Simulation summary

With DFT-r2SCAN, we obtain for an O atom (bonded to 3 In; 2.51 Å from the defect) at an O vacancy (charge +2; the missing O was bonded to 4 In; nearest metals In at 2.3 Å, In at 2.3 Å, In at 2.6 Å, In at 2.6 Å and In at 3.3 Å) in amorphous In-Ga-Zn oxide (In:Ga:Zn = 4:2:3) (remark: not checked against measurements; a learned potential made the glass; without the cell's charged background, about 0.2 eV higher per unit of positive charge; with the core hole its sign may differ) an initial-state O 1s binding-energy shift (relative to its element's mean in the defect-free film) of -0.17 eV and an initial-state O 1s binding-energy shift (relative to the same atom without the defect) of 0.49 eV. Calculations on gaseous MoSCl⁺ (triplet, cation of: chlorosulfidomolybdenum) with ωB97X-D3(BJ) yield a Hirshfeld charge on the Mo atom of 0.92 e, a Hirshfeld charge on the S atom of 0.11 e, a Hirshfeld charge on the Cl atom of -0.03 e, a Hirshfeld spin population on the Mo atom of 2.13, a Hirshfeld spin population on the S atom of -0.24 and a Hirshfeld spin population on the Cl atom of 0.12. Calculations on tetragonal ZrO₂:Si (P42/nmc, Si at 6.25% of cations) (coherent with the (001) plane of the polar phase at -1% biaxial strain, in its own most stable orientation, one SQS supercell (Zr₃₀Si₂O₆₄)) with DFT (LDA) (remark: the same calculation in r2SCAN+rVV10 missed its lab check) yield a mean static permittivity (at fixed strain) of 33.1, a static permittivity normal to the film (at fixed strain, with its fourfold axis in the film's plane) of 38.8, a lowest principal static permittivity (at fixed strain) of 20.3, a middle principal static permittivity (at fixed strain) of 38.0 and a highest principal static permittivity (at fixed strain) of 41.0. With RPBE on r²SCAN+rVV10 geometries, we obtain for an W adatom on suspended graphene containing a divacancy (DV) (remark: the same calculation in r2SCAN+rVV10 missed its lab check) a binding energy (at its deepest site, against the free atom, positive if bound) of 7.19 eV, an energy relative to the free atom (at the transition state for passing through) of -5.46 eV, an energy relative to an adatom on the pristine sheet (at its deepest site) of -7.13 eV and an energy relative to an adatom on the pristine sheet (at the transition state for passing through) of -5.41 eV. Calculations on the reaction SiH4(g) → SiH3* + H* (dissociative adsorption; SiH3 goes to the N atom and H to the Ga atom) at two top atoms that surface each other across a trough (bare Ga and bare N) on clean GaN(10-10) surface (1.32 nm² supercell) with r²SCAN+rVV10 yield a length of the new Si-N bond in the product of 1.74 Å and a length of the new H-Ga bond in the product of 1.59 Å. Calculations on the gas-phase reaction Ge(NH2)(NMe2)3 → Ge(NH2)(NMe2)2 + NMe2 with r²SCAN-D4//PBE0-D3(BJ) (remark: not checked against measurements) yield a bond dissociation enthalpy at 298 K of 262.2 kJ/mol. With ωB97M-V/C-PCM//B3LYP-D4, we obtain for the aqueous cleavage of the Si-C bond of Si(OH)3-CH2NH2 (a cluster model of a low-k film, as made or after a plasma) by water (3 further explicit waters, in pure water, associative path) (remark: this method missed its lab check; the change with temperature is unreliable) a log10 of the Eyring rate per bond in s⁻¹ (80 °C, in pure water) of -3.0 and a log10 of the Eyring rate per bond in s⁻¹ (160 °C, in pure water) of -1.7. With DFT-r2SCAN, we obtain for Ru_Ni in B2 nickel monoaluminide in No. 221 (remark: not checked against measurements) an isotropic principal value of the elastic dipole (positive if it expands the crystal) of 4.1 eV. With ωB97X-D3(BJ), we obtain for gaseous MnI2 (name: manganese diiodide) a harmonic wavenumber (mode 1 of 4 in ascending order) of 53 cm-1, a harmonic wavenumber (mode 2 of 4 in ascending order) of 53 cm-1, a harmonic wavenumber (mode 3 of 4 in ascending order) of 156 cm-1 and a harmonic wavenumber (mode 4 of 4 in ascending order) of 359 cm-1. With r²SCAN+rVV10, we obtain for a P4mm PbTiO₃(001) slab between two SrO-terminated SrRuO₃(001) electrodes held at the same potential (17 cation planes thick, ending in TiO2, cubic perovskite SrRuO3 strained to fit the film, abrupt single-domain model, with Hf in place of all the outermost cations at its top interface, polarized away from the top interface) (remark: the same calculation in HSE06 missed its lab check; sensitive to spin; carriers spilled into the film in r2SCAN+rVV10, so barriers and fields reflect a pinned band edge, not the interface) an electron barrier (interface that the polarization points away from) of 1.04 eV, an electron barrier (interface that the polarization points toward) of -0.38 eV, a hole barrier (interface that the polarization points away from) of 0.93 eV and a hole barrier (interface that the polarization points toward) of 2.35 eV. With rev-vdW-DF2, we obtain for an ordered monolayer of the silanetriol C12H28O3Si (O-H* + R-Si(OH)3 → O-Si(OH)2R* + H2O, R = dodecyl) on (0001) surface of β-Si₃N₄ with OH and NH coverages of 6.0 and 6.0 nm⁻² (grafting density 2 molecules/nm², 1 per simulation cell) (remark: not checked against measurements; the silanes aren't cross-linked) a reaction energy per molecule (from the uncoated surface and the gas, negative if favourable) of -1.53 eV and a reaction energy per area (from the uncoated surface and the gas, negative if favourable) of -3.1 eV/nm². Calculations on the reaction CH2C(CH)CH2* + O* → CH2C(C)CH2* + OH* on Ru(10-15) with RPBE//rev-vdW-DF2 (remark: not checked against measurements) yield a reaction energy (each species adsorbed separately) of -0.44 eV. Calculations on regular Hf-O bond near the a-HfO₂/a-InGa₃Zn₂O₈ interface (3.0 Å into the amorphous HfO2 from interface 1, total charge 0, reaction: Hf-O + H2O → Hf-OH + H-O) with r²SCAN+rVV10 (remark: one path at one site in one model; a route with other bond changes is lower; may include a change elsewhere in the stack; the reactants have a lower arrangement; not checked against measurements) yield a forward barrier of 1.09 eV. With HSE06-D3(BJ)//r²SCAN+rVV10, we obtain for the reaction H2O(g) → OH* + H* (dissociative adsorption; OH goes to the Al adatom and H to the N rest atom) at an adatom and the nearest rest atom (bare Al and bare N) on clean AlN(000-1)-2×2 with Al adatoms (1.00 nm² cell) (remark: not checked against measurements) an adsorption energy before reaction (negative if bound) of -1.49 eV and a reaction energy (from the separated reactants to the product) of -3.81 eV. Calculations on a free-standing (112) film of 6 cation layers cut from anatase (I41/amd) TiO2 (at +2% biaxial strain, bare) with one-shot HSE06 on r²SCAN+rVV10 orbitals and geometries (remark: not checked against measurements; these methods wrongly put other TiO2 phases below rutile) yield an energy relative to the bulk rutile (P42/mnm) phase without strain of 182.4 meV per cation and an energy of the equally strained crystal that it was cut from relative to the bulk rutile (P42/mnm) phase without strain of -66.3 meV per cation. With RPBE on rescaled PBEsol geometries, we obtain for a freestanding 1.21-nm-thick (100)-oriented thin film of cobalt (Co) in No. 225 (7-atomic-layer-thick film) (remark: this method missed its lab check on elements' work functions) a work function of 4.37 eV. With CCSD(T)//ωB97X-D3(BJ), we obtain for the reaction CCl₃Br(g) + e⁻ → CCl₂Br⁺(g) + Cl(g) + 2e⁻ a thermochemical threshold energy at 0 K of 10.88 eV. With DFT-r2SCAN, we obtain for Ga-on-Hf substitutional defect near the amorphous HfO₂/amorphous InGaZn₄O₇ heterointerface (site in the amorphous HfO₂ film, 6.1 Å off interface 1, CN = 7 (O)) (remark: one site in one model; includes a wider rearrangement of the stack; the same calculation in HSE06 missed its lab check) a transition level above valence band of amorphous InGaZn4O7 (+1/-1) of 0.70 eV. With PBEsol ΔSCF on r²SCAN geometries, we obtain for the Ge_Si–V_C pair in 4H-silicon carbide in No. 186 (4H polytype, charge +2, on the C site with 4 Si at 1.89 Å and the Si site with 4 C at 1.89 to 1.90 Å, atom: C with 3 Si at 1.87 to 1.91 Å and 1 Ge at 1.95 Å, 2.0 Å from the defect) (remark: such values missed their lab check) a core-level C 1s binding-energy shift (relative to the same site in the perfect crystal) of 0.85 eV and a core-level C 1s binding-energy shift (relative to the mean over C's sites in the perfect crystal) of 0.87 eV. Calculations on gaseous Ru(allyl)I(CO) (name: (allyl)(carbonyl)iodoruthenium) with ωB97M-V without VV10//ωB97X-D3(BJ) (remark: not checked against measurements) yield a mean static electronic polarizability of 18.7 Å³. Calculations on the gas-phase dissociative electron attachment e⁻ + InMe2(NH3) → InMe2⁻ + NH3 with r²SCAN-D4//ωB97X-D3(BJ) (remark: not checked against measurements) yield a thermochemical threshold energy at 0 K of -0.64 eV. Calculations on Y,Ce-codoped polar orthorhombic (Pca2_1) ZrO₂ with Y on 6.25% and Ce on 3.12% of the cation sites and compensating vacancies on 1.56% of the O sites (zero stress, single Zr₂₉Y₂CeO₆₃ SQS, single domain, axis 1 ∥ long axis, axis 3 ∥ P (fluorite reference)) with DFT (LDA) (remark: not checked against measurements) yield an elastic constant C11 of 374 GPa, an elastic constant C22 of 383 GPa, an elastic constant C33 of 375 GPa, an elastic constant C23 of 134 GPa, an elastic constant C13 of 133 GPa and an elastic constant C12 of 161 GPa. Calculations on Bi-substituted SiGe (F-43m, 3.7% Bi occupancy on the Si site, 8.7×10²⁰ cm⁻³) (ordered alloy, neutral dopants in a periodic supercell, undoped r2SCAN lattice parameters, without SOC) with DFT-r2SCAN (remark: the same calculation in HSE06 missed its lab check) yield a calculated change in the band gap on doping (between the host-like band edges) of -0.050 eV. Calculations on Ga impurity at the Σ5 (310)[001] symmetric tilt grain boundary in face-centered cubic Cu (one segregated atom for every 0.81 nm² of boundary) with DFT-r2SCAN (remark: this method missed its lab check) yield a segregation energy from a substitutional site in bulk Cu (negative if bound) (most stable site) of -0.19 eV. Calculations on C on O's site next to a vacancy of O in monoclinic HfO2 in P21/c (charge +1, spin 1/2, on the O site with 4 Hf at a mean 2.20 Å and the O site with 3 Hf at a mean 2.08 Å, about C1 symmetry, nucleus: C with 4 Hf at 2.12 to 2.37 Å, part of the defect and with the most spin) with PBEsol on HSE06 geometries (remark: this charge is never the stable one) yield an isotropic ¹³C hyperfine coupling a of 33.0 MHz, an axial ¹³C hyperfine coupling b (A∥ = a + 2b) of 52.3 MHz and a net spin on the atom (in its Voronoi cell) of 0.625 electrons. With ωB97M-V//ωB97X-D3(BJ), we obtain for gaseous ZnCl2(OH2) (name: aquadichlorozinc) (remark: not checked against measurements) a vertical ionization energy of 11.03 eV, an adiabatic ionization energy of 10.40 eV, a vertical electron affinity of 0.03 eV, an adiabatic electron affinity (the anion is in loosely held pieces) of 1.00 eV and an anion vertical detachment energy (the anion is in loosely held pieces) of 2.82 eV. Calculations on the Te_Si–V_Si pair in diamond cubic silicon in No. 227 (charge state -1, total spin 1/2, point group approx. Cs) with DD-PBE0 on HSE06 geometries yield a net spin on all the Si atoms of 0.98 electrons and a net spin on all the Te atoms of 0.02 electrons. Calculations on P21/c HfO₂ with 6.25% of the cations replaced by Gd, charge-balanced by O vacancies at 1.56% site concentration (coherent with the (111) plane of the polar phase at +2% biaxial strain, in its own most stable orientation, one SQS supercell (Hf₃₀Gd₂O₆₃)) with r²SCAN+rVV10 yield an effective coordination number of Gd of 6.7, a mean bond length of Gd of 2.287 Å, an effective coordination number of Hf of 6.6, a mean bond length of Hf of 2.120 Å, an effective coordination number of O of 3.3 and a mean bond length of O of 2.124 Å. With ωB97M-V//ωB97X-D3(BJ), we obtain for the gas-phase dissociative ionization e⁻ + FeCpCl(CO)2 → FeCl(CO)2⁺ + Cp + 2 e⁻ (remark: not checked against measurements) a thermochemical threshold energy at 0 K of 10.32 eV. With r²SCAN + transition-state theory with r²SCAN vibrations, we obtain for V_Al in Al3 Pt2 in No. 164 (remark: this method missed its lab check on diffusion in compounds) a log10 of the defect's own diffusion coefficient in cm²/s at 300 °C (along c) of -12.5. Calculations on Ni2 S6 Ta9 in No. 189 (crystal structure from r2SCAN) with HSE06 + Boltzmann transport with a constant relaxation time (remark: the same calculation in r2SCAN missed its lab check on Hall coefficients for a constant mean free path; so anisotropic that a polycrystal's value can lie far from the mean) yield an ordinary weak-field Hall coefficient at 295 K (negative if electron-like) (field along a) of 0.822 ×10⁻¹⁰ m³/C, an ordinary weak-field Hall coefficient at 295 K (negative if electron-like) (field along c) of 153 ×10⁻¹⁰ m³/C and an ordinary weak-field Hall coefficient at 295 K (negative if electron-like) (averaged over directions) of 51.6 ×10⁻¹⁰ m³/C. With ωB97M-V//ωB97X-D3(BJ), we obtain for the FeF₂ + F⁻ channel of DEA to gaseous FeF₃ (remark: not checked against measurements; unsure, as CCSD(T) disagrees) a thermochemical threshold energy at 0 K of 0.03 eV.